First-principles data

r2SCAN predicts that NaZr2N3 in P63/mmc (anion: N) has an energy change on hydrolysis to give NH3 of -1.48 eV per H₂O.
r²SCAN+rVV10 gives Mo13N24 in P-6m2 (anion: N) an energy change on hydrolysis to give NH3 of -0.80 eV per H₂O.
r2SCAN predicts that ordered Ga0.25Al0.75N in Pmn21 (anion: N) has an energy change on hydrolysis to give NH3 of -1.33 eV per H₂O.